{"formula": "Rh(100) surface carrying 3.5 adsorbed sulfur atoms per nm², with no termination before adsorption", "case": "1.15 nm^2 surface supercell", "xc": "r²SCAN+rVV10", "remark": "from a provisional projection; its electronic state is in doubt", "average S–Rh ICOHP of added S bonded to 4 Rh [eV]": -2.76, "mean S-Rh bond order (ICOBI) for added S bonded to 4 Rh": 0.44}